crystal; space group; case; theory; remark; result; experiment
Zr3Si2 on a Si(001) substrate; -; -; r2SCAN meta-GGA; -; interfacial energy 0.95 J/m^2; -
In0.6875Al0.3125As0.5625Sb0.4375/In0.4375Al0.5625As0.5625Sb0.4375 interface, (001) orientation, at the in-plane lattice constant of InAs; -; -; HSE06 + spin-orbit coupling; -; "CBM of the second layer relative to the first layer 0.298 eV; VBM of the first layer relative to the second layer 0.177 eV; calculated energy gap of the first layer 0.643 eV; calculated energy gap of the second layer 1.119 eV"; -
Ir dopant on the interfacial Ni site of the NiSi(001)/Si(001) contact; -; 1.12×10¹⁴/cm²; r2SCAN meta-GGA; "the contact is strongly strained; an idealized interface; this method failed its lab check"; "relative energy E_rel on an interior Si lattice site (main interface site taken as zero) 2.13 eV; energy on the Ni site in the third NiSi atomic layer relative to the main interface site 0.05 eV; ΔE vs. main interface site (Ni site, NiSi atomic layer 4) 0.00 eV; energy change on moving the impurity from the main interface site to the Ni site in the bulk of NiSi 0.09 eV"; -
tetragonal SrZnF4(112)/rhombohedral YOF(01-12); -; -; r²SCAN+rVV10; -; "interfacial work of separation 1.50 J/m^2; shortest distance across the interface 1.93 angstrom; dipole potential step across the interface 0.42 eV"; -
Zr5Si3 on Si(001), with segregated Ge; -; -; r²SCAN with HSE06 band edges; this method failed its lab check; "Schottky barrier Φn 0.30 eV; Schottky barrier Φp 0.82 eV"; -
R-3m NaHF2(01-12) on P4mm BaTiO3(110); -; -; r²SCAN+rVV10; -; "interfacial work of separation 0.81 J/m^2; shortest distance across the interface 2.13 angstrom; dipole potential step across the interface -1.51 eV"; -
In0.5Al0.5As0.625P0.375/InAsP (62.5% P) interface, (001) orientation, at the in-plane lattice constant of InP; -; -; HSE06 + spin-orbit coupling; -; "CBM of the second layer relative to the first layer -0.565 eV; VBM of the first layer relative to the second layer -0.158 eV; calculated energy gap of the first layer 1.678 eV; calculated energy gap of the second layer 0.956 eV"; -
hexagonal RhTe(10-11)/monoclinic Bi2Se3O10(11-1); -; -; r²SCAN+rVV10; this method failed a lab check: work of separation; interfacial work of separation 0.21 J/m^2; -
orthorhombic SrTa2O6(100)/cubic ZnS(110); -; -; r²SCAN+rVV10; -; "interfacial work of separation 1.02 J/m^2; shortest distance across the interface 2.05 angstrom; dipole potential step across the interface -2.36 eV"; -
hexagonal In2Se3(10-10) grown on tetragonal ZnGeAs2(110); -; -; r²SCAN+rVV10 with HSE06 band edges; -; "VBM of the film relative to the substrate -1.07 eV; CBM of the film relative to the substrate -0.22 eV"; -
P-6m2 NbN(10-10) on Cmcm Sr2Ta2O7(010); -; -; r²SCAN+rVV10; -; "shortest distance across the interface 2.49 angstrom; dipole potential step across the interface 1.09 eV"; -
tetragonal AgAlS2(101) grown on tetragonal BaTiO3(100); -; -; r²SCAN+rVV10 with HSE06 band edges; -; "VBM of the film relative to the substrate 2.23 eV; CBM of the film relative to the substrate 2.14 eV"; -
P63/mmc C(0001) on F-43m CdTe(110); -; -; r²SCAN+rVV10; -; "shortest distance across the interface 3.63 angstrom; dipole potential step across the interface -0.20 eV"; -
W on diamond(001); -; -; r2SCAN meta-GGA; -; interfacial energy 4.43 J/m^2; -
CdSe; F-43m; -; dielectric-dependent hybrid r²SCAN; -; calculated band gap Eg with spin–orbit coupling (SOC) 1.78 eV; band gap 1.7 eV (zincblende, 300 K)
HfN on a 3C-SiC(001) substrate; -; -; r2SCAN meta-GGA; -; interfacial energy 0.66 J/m^2; -